Calculated properties

ordered Cs₀.₅Rb₀.₂₅K₀.₂₅H (space group Cmmm) by r2SCAN+D3(BJ) → alloy formation enthalpy from the Cmmm parent compounds Rb₃KH₄ and Cs₃KH₄ 15.04 meV per atom